Computed values

Within r²SCAN, Pd at the Σ19 (116)[1-10] STGB in bcc Mo (segregation site: most open Mo, boundary area per solute atom = 0.61 nm²) (remark: this method missed its lab check) is found to have a segregation energy from a substitutional site in bulk Mo (negative if bound) of -1.04 eV.